{"compound": "amorphous SiO2 with 2.1 OSiMe3 and 2.1 OH per nm²", "system": "etch step (*O)3Si(OSi(CH3)3) + H2O(g) → (*O)2Si(OH)(OSi(CH3)3) + *OH (H2O breaking the Si-O back bond), at the Si that starts bonded to O at 1.59, O at 1.61, O at 1.65 and O at 1.65 Å, whose 1.65 Å bond breaks, 1.45 nm² cell", "method": "r2SCAN+rVV10", "remark": "one patch of a glass that a learned potential made; one site of one small amorphous model", "highest occupied level of the slab (before the step, relative to vacuum) [eV]": -7.00, "lowest unoccupied level of the slab (before the step, relative to vacuum) [eV]": -1.40, "change in the cell's outward dipole (at the transition state, from the surface before the step) [e Å]": 0.14}